When gallium tantalate (GaTaO4) (I41/a, no. 88) is calculated with r2SCAN, the compression modulus is 251 GPa. We ran r2SCAN+rVV10 on GeNb2O7 (Cm, no. 8) and found that its ρ is 4.75 g/cm^3, its decomposition energy ΔEd (compound minus competing phases) is 91 meV/atom and its cohesive energy is 6.29 eV/atom. We ran PBEsol on HfNbFe3Al (R3m, no. 160) (remark: the magnetic order is undecided) and found that its maximum local moment m_max is 1.56 μ_B, its spontaneous magnetization is 0.00 T, its Fermi-level spin polarization magnitude is 0.00 % and its E(lowest non-FM order) − E(FM) is -4 meV per magnetic atom. When YVO4 (I41/amd) is calculated with G0W0 with the Bethe-Salpeter equation (from r2SCAN), the calculated optical gap E_opt from G_0W_0 plus the Bethe-Salpeter equation is 4.20 eV, the energy of the lowest-lying direct excitonic state at the G₀W₀+BSE level is 4.20 eV and the calculated Eb of the optical-gap exciton is 1.00 eV. In experiments on it, the optical gap is 4.0 eV (approximate absorption edge). When Ca2OCl2 (R-3m, no. 166) is calculated with r2SCAN+rVV10, the calculated band gap Eg is 4.72 eV. When ZnNi3FeRuO8 (R3m) is calculated with r2SCAN+U, the heat of formation is -1.39 eV/atom. We ran r2SCAN on the (11-22) surface of HfNbMn3Zn (P63mc) and found that its surface energy is 2.13 J/m^2. We ran r2SCAN on Cu10ZnAl7Ti2Se20 (I-4) (remark: the magnetic order is undecided) and found that its maximum local moment m_max is 0.49 μ_B, its spontaneous magnetization is 0.01 T, its Fermi-level spin polarization magnitude is 100 % and its E(lowest non-FM order) − E(FM) is 0.0 meV per magnetic atom. We ran HSE06 on RbMo3Se3 (P63/m) and found that its calculated smallest direct gap is 0.42 eV. We ran the learned potential PET-OMATPES, at its own relaxed structure and not DFT's on Mn2SnSiO6 (Pnma, no. 62) and found that its mean atomic volume of the MLFF-optimized structure is 11.84 Å³ per atom, its MLIP formation energy (MLIP-relaxed structures) is -2.167 eV/atom and its ML-potential decomposition energy (negative if stable, all structures relaxed with the same potential) is 96 meV/atom. We ran r2SCAN on Na2SnIrO6 (P21/c, no. 14) and found that its rigidity modulus is 83 GPa and its elastic modulus is 209 GPa. When BiB4N4 (P21/c, no. 14) is calculated with HSE06, the calculated smallest direct gap is 0.13 eV and the calculated Eg^SOC is 0.05 eV.